NbSi2 (space group P6222), Cu migration by the vacancy mechanism, on Si's site, paired with a vacancy of Si / optB86b-vdW on r²SCAN geometries (remark: not checked against measurements) / solute-vacancy binding energy (positive if they attract): -0.10 eV
IrAl (space group No. 221), Zn diffusion by exchange with a vacancy, substitutional on the Ir site, paired with V_Ir / DFT (r2SCAN) (remark: not checked against measurements; the ideal crystal is unstable in this method) / solute-vacancy binding energy (positive if they attract): 0.00 eV